Computed values

According to DFT-r2SCAN, an In atom (with a share of the trapped electrons; neighbours O at 2.10, 2.18, 2.34 and 2.35 Å; nearest metal In at 3.03 Å; 3.65 Å from the defect) at interstitial H (charge -1; as a hydroxyl; nearest metals Ga at 2.4 Å, In at 2.8 Å, In at 2.8 Å, Ga at 2.9 Å and Zn at 2.9 Å) in low-density amorphous InGaZnO4 (5.53 g/cm³) (remark: not checked against measurements; a learned potential made the glass; it may ionize in a larger cell; metals trap two of the electrons, and in HSE06 such forms are almost never as stable as charge +1; includes a lasting rearrangement of the glass; without the cell's charged background, about 0.2 eV higher per unit of positive charge; with the core hole its sign may differ) has an initial-state contribution to the In 1s binding energy shift from the average over In atoms in the defect-free film of 0.34 eV and an initial-state indium 1s core-electron binding energy minus that of the same atom without the defect of 0.20 eV.